Compound & Space group & System & Functional & Result \\
\hline
ZrTiAs$_2$Te$_2$ & Imm2 & - & r²SCAN & DOS at the Fermi level (SOC included) 0.10 per eV per atom \\
HfNb2Te2 & I4/mmm & - & r2SCAN+rVV10 & average interband contribution to Im(ε) in the 800–2500 nm range 20 \\
Ti3Fe2Sn3 & P-62m & - & r²SCAN & average interband contribution to Im(ε) in the 800–2500 nm range 48 \\
Cd$_2$MnBr$_6$ & P$\bar{3}$1m & - & r2SCAN+U+rVV10 & largest magnetic moment from the spin density integrated over an atomic sphere 4.57 μB \\
Sr$_4$MgFe$_3$O$_{12}$ & Im$\bar{3}$m & - & r2SCAN+U & Sr-site V$_{zz}$ 0.09 ×10²¹ V/m²; EFG asymmetry parameter η at the Sr site 0.00; magnitude of e²qQ/h at the Sr site 0.684 MHz; highest zero-field quadrupole resonance frequency of the Sr nuclei 0.114 MHz; Mg-site V$_{zz}$ 0.00 ×10²¹ V/m²; Fe-site V$_{zz}$ -6.76 ×10²¹ V/m² \\
Y$_2$AuSi$_2$ & P4/mbm & - & r²SCAN & average Bader volume of Y 15.6 Å3; average Bader volume of Au 27.6 Å3; average Bader volume of Si 21.4 Å3 \\
KAg2MoCl8 & P-1 & - & r2SCAN+U+rVV10 & formation energy from the elements -1.04 eV atom⁻¹ \\
CaPdF$_5$ & C2/c & - & r²SCAN & hole mass parallel to the c-axis 0.52 m_0; hole effective mass along the b axis 4.2 m_0 \\
Cs$_2$HfCl$_2$F$_4$ & C2/m & - & r2SCAN+rVV10 & formation energy from the elements -3.28 eV atom⁻¹ \\
Fr4CuSb2Cl12 & C2/m & - & r2SCAN+rVV10 & plasma energy 1.07 eV; v$_F$,rms 3.48 ×10⁵ m/s; product of resistivity and mean free path 149 ×10⁻¹⁶ Ω m²; ħω_p,min 0.23 eV; maximum plasma energy ħω_p 1.82 eV; ρλ along the most favorable axis 51.9 ×10⁻¹⁶ Ω m² \\
eta8-Cu$_5$Sn$_4$ & - & Sn-119 Moessbauer spectrometry & r²SCAN & mean IS (vs. CaSnO$_3$ or SnO$_2$) 2.08 mm/s \\
HfZrZn$_2$Ga$_2$ & P$\bar{3}$m1 & - & r²SCAN & average Bader volume of Hf 15.5 Å3; average Bader volume of Zr 15.5 Å3; average Bader volume of Zn 16.1 Å3; average Bader volume of Ga 18.8 Å3 \\